optB88-vdW//rev-vdW-DF2 gives the reaction Ru(C2H5)Cp(CO)2* → RuCp(CO)2* + C2H5* on Ru(0001) precovered with 7.5 NH per nm² (A = 1.59 nm²) (remark: the same calculation in rev-vdW-DF2 missed its lab check on clean surfaces' barriers) an activation barrier from the adsorbed reactant of 0.94 eV, an energy of the transition state relative to the gas-phase reactant of -0.81 eV and an energy of the transition state less that on the clean surface, both relative to the gas of 1.35 eV.
RPBE//rev-vdW-DF2 predicts that the surface reaction C5* (ring) → CCCCC* on Mo(321) (ring-C5: a ring of bare carbon atoms) has an activation barrier from the adsorbed reactant of 0.36 eV.